Calculated properties

formula, symmetry, case, functional, remark, result
rhombohedral Sn2Te3, "R-3m, #166", -, r²SCAN+rVV10, -, formation energy -0.2 eV/atom
trigonal V10Si6C, "P-31m, #162", "(0001) surface, half a layer of V termination above V3Si3", r2SCAN, -, work function 3.7 eV
triclinic Cs(C2HO4)(C2H2O4)·2H2O, "P-1, #2", "(100) surface, H (out of CsH2) termination above HO, from the bulk band edges", r²SCAN+rVV10, -, electron affinity 2.8 eV
orthorhombic CsCdP3O9, "Pnma, #62", Cs_Cd, HSE06, further charges may be stable, transition level above valence band (0/-1) 0.67 eV; transition level below conduction band (0/-1) 5.76 eV
orthorhombic FeB4, -, dilute O_B, r2SCAN, -, heat of solution at saturation 4.38 eV; change of volume 3.7 Å³ per solute atom
triclinic BaV8O21, "P-1, #2", Ba_i, r²SCAN with HSE06 band edges, further charges may be stable, transition level above valence band (+2/+1) 2.22 eV; transition level below conduction band (+2/+1) 0.19 eV; transition level below conduction band (+1/0) 0.05 eV
monoclinic ZnGeAsP, "Cc, #9", "Sb_Ge, in the growth that favours it most", r²SCAN with HSE06 band edges, -, formation energy with Fermi level in mid gap 1.14 eV
RhBO3, R-3c, -, r2SCAN, -, nearest neighbours (B–O) 1.37 Å; nearest neighbours (Rh–O) 2.04 Å
orthorhombic BaIn2Se4, "Fddd, #70", "Se_In, site 32h at 0.09 0.3 0.25", r²SCAN+rVV10 with HSE06 band edges, further charges may be stable, unpaired electrons (charge +3) 0.00; unpaired electrons (charge +2) 1; unpaired electrons (charge +1) 0.00; unpaired electrons (charge 0) 1; unpaired electrons (charge -1) 0.00; unpaired electrons (charge -3) 0.00
monoclinic Sr3Si2As4, "C2/c, #15", "Se_As, site 8f at 0.24 0.43 0.25", HSE06, -, transition level above valence band (+1/0) 1.47 eV; transition level below conduction band (+1/0) 0.03 eV
LaAsS, Pnma, -, r2SCAN, -, volume 24 Å³/atom
hexagonal HfAuGa, "P-6m2, #187", "(10-10) surface, Ga termination above Hf and, on the other side, Au termination above Hf", r2SCAN, -, mean surface energy 1.94 J/m²; mean tensile surface stress averaged over directions 3.7 N/m
Mn5Si3-type Zr5Si3, -, Co at infinite dilution, r2SCAN, it replaces Si; with a chemical potential of -1.84 eV for the replaced atom, heat of solution from its element 0.81 eV
BaSr3Bi2O, I4mm, "(107) surface, ending in Bi over Ba, Sr, O (out of SrO) and Sr, from the bulk band edges", r²SCAN+rVV10, -, electron affinity 2.3 eV
monoclinic Mg5CdO6, "C2/m, #12", "V_Mg, site 4h at 0 0.17 0.5", r²SCAN with HSE06 band edges, further charges may be stable, transition level above valence band (-1/-2) 1.21 eV; transition level below conduction band (-1/-2) 3.34 eV
rhombohedral AgRuO3, "R-3, #148", "(01-12) surface, O termination above O, from the bulk band edges", r2SCAN, -, ionization potential 6.3 eV